With r²SCAN+D3(BJ)-ATM, we obtain for brookite O2Ti (+0.8% uniaxial strain along [001]) an εs of 59.9. As measured, unstrained O2Ti (brookite, Pbca) has a static permittivity of 78 (298 K, at 1 MHz).